amorphous In-Ga oxide (In:Ga = 3:1), metal with a share of the trapped electrons at interstitial H (charge -1; with two electrons trapped on metals)
functional: r²SCAN
remark: such values missed their lab check, which had only other elements; a learned potential made the glass; most sites may ionize in a larger cell; some sites aren't minima in HSE06; most sites include a lasting rearrangement of the glass; most sites are probably less stable than at charge +1
mean absolute ¹¹⁵In NQCC (C_Q) for the 13 sites with 5 O in the first coordination shell: 203 MHz

a-InGaZnO (In:Ga:Zn = 3:1:2), nearest metal to an H on metal at an O vacancy holding two H (charge 0)
functional: HSE06 on r²SCAN geometries
remark: such values missed their lab check, which had only other elements; a learned potential made the glass; some sites include a lasting rearrangement of the glass
mean absolute nuclear quadrupole coupling constant C_Q of indium-115 across 8 sites where that atom is indium: 207 MHz
¹¹⁵In C_Q magnitude (min. of 8 In sites): 111 MHz
¹¹⁵In nuclear quadrupole coupling constant C_Q (absolute value, maximum over 8 indium sites): 295 MHz
¹¹⁵In C_Q magnitude std. dev. (1σ, 8 In sites): 57 MHz
average absolute quadrupolar coupling constant C_Q of In-115, 3 sites bonded to 4 O and 1 H: 199 MHz
average absolute quadrupolar coupling constant C_Q of In-115, 3 sites bonded to 5 O and 1 H: 235 MHz

a-InGaZnO (In:Ga:Zn = 2:2:1), metal with a share of the trapped electrons at interstitial H (charge -1; with two electrons trapped on metals)
functional: LAK on r²SCAN geometries
remark: such values missed their lab check, which had only other elements; a learned potential made the glass; some sites may ionize in a larger cell; some sites aren't minima in HSE06; some sites include a lasting rearrangement of the glass; most sites are probably less stable than at charge +1
mean absolute nuclear quadrupole coupling constant C_Q of indium-115 across 40 sites where that atom is indium: 273 MHz
¹¹⁵In C_Q magnitude (min. of 40 In sites): 106 MHz
¹¹⁵In nuclear quadrupole coupling constant C_Q (absolute value, maximum over 40 indium sites): 481 MHz
¹¹⁵In C_Q magnitude std. dev. (1σ, 40 In sites): 85 MHz
mean absolute ¹¹⁵In NQCC (C_Q) for the 19 sites with 4 O in the first coordination shell: 277 MHz

low-density amorphous InGaZnO4 (4.75 g/cm³), metal with a share of the trapped electrons at an O vacancy (charge 0)
functional: HSE06 on r²SCAN geometries
remark: such values missed their lab check, which had only other elements; a learned potential made the glass; some sites aren't minima in HSE06; some sites include a lasting rearrangement of the glass
mean absolute nuclear quadrupole coupling constant C_Q of indium-115 across 34 sites where that atom is indium: 273 MHz
¹¹⁵In C_Q magnitude (min. of 34 In sites): 123 MHz
¹¹⁵In nuclear quadrupole coupling constant C_Q (absolute value, maximum over 34 indium sites): 471 MHz
¹¹⁵In C_Q magnitude std. dev. (1σ, 34 In sites): 92 MHz
mean absolute ¹¹⁵In NQCC (C_Q) for the 16 sites with 3 O in the first coordination shell: 309 MHz
mean absolute ¹¹⁵In NQCC (C_Q) for the 16 sites with 4 O in the first coordination shell: 238 MHz

amorphous In-Zn oxide (In:Zn = 1:2), metal atom (of those within 4 Å) whose 1s level changes most at interstitial H (charge +1)
functional: r²SCAN
remark: such values missed their lab check, which had only other elements; a learned potential made the glass; some sites include a lasting rearrangement of the glass
mean absolute nuclear quadrupole coupling constant C_Q of indium-115 across 6 sites where that atom is indium: 205 MHz
¹¹⁵In C_Q magnitude (min. of 6 In sites): 122 MHz
¹¹⁵In nuclear quadrupole coupling constant C_Q (absolute value, maximum over 6 indium sites): 285 MHz
¹¹⁵In C_Q magnitude std. dev. (1σ, 6 In sites): 68 MHz

a-InGaZnO (In:Ga:Zn = 1:3:2), metal atom (of those within 4 Å) whose 1s level changes most at an O vacancy (charge +2)
functional: LAK on r²SCAN geometries
remark: such values missed their lab check, which had only other elements; a learned potential made the glass; some sites include a lasting rearrangement of the glass
mean absolute nuclear quadrupole coupling constant C_Q of indium-115 across 6 sites where that atom is indium: 205 MHz
¹¹⁵In C_Q magnitude (min. of 6 In sites): 117 MHz
¹¹⁵In nuclear quadrupole coupling constant C_Q (absolute value, maximum over 6 indium sites): 371 MHz
¹¹⁵In C_Q magnitude std. dev. (1σ, 6 In sites): 102 MHz

amorphous oxide of In and Ga in the atomic ratio 1:1, metal atom (of those within 4 Å) whose 1s level changes most at interstitial H (charge +1)
functional: HSE06 on r²SCAN geometries
remark: such values missed their lab check, which had only other elements; a learned potential made the glass; some sites include a lasting rearrangement of the glass
mean absolute nuclear quadrupole coupling constant C_Q of indium-115 across 19 sites where that atom is indium: 229 MHz
¹¹⁵In C_Q magnitude (min. of 19 In sites): 72 MHz
¹¹⁵In nuclear quadrupole coupling constant C_Q (absolute value, maximum over 19 indium sites): 362 MHz
¹¹⁵In C_Q magnitude std. dev. (1σ, 19 In sites): 80 MHz
mean absolute ¹¹⁵In NQCC (C_Q) for the 13 sites with 5 O in the first coordination shell: 242 MHz
mean absolute ¹¹⁵In NQCC (C_Q) for the 5 sites with 6 O in the first coordination shell: 177 MHz